First-principles data

Q: What does DD-RSH-CAM give for Ag_Mo in 3R-MoS2?
A: The nearest-neighbour Ag–S distance, charge state 0 is 2.50 angstrom, the displacement of Ag from the lattice site in charge state 0 is 0.21 angstrom, the nearest-neighbour Ag–S distance, charge state -1 is 2.47 angstrom, the displacement of Ag from the lattice site in charge state -1 is 0.26 angstrom, the nearest-neighbour Ag–S distance, charge state -2 is 2.55 angstrom and the displacement of Ag from the lattice site in charge state -2 is 0.30 angstrom.

Task: estimate the DD-RSH-CAM result for Ag on Sb's site in stibnite Sb2S3 (Pnma) (on the 4c site with 6 S neighbours at a mean 2.84 Å).
Answer: nearest-neighbour Ag–S distance, charge state -2 2.60 angstrom, displacement of Ag from the lattice site in charge state -2 0.58 angstrom, nearest-neighbour Ag–S distance, charge state -4 2.60 angstrom and displacement of Ag from the lattice site in charge state -4 0.46 angstrom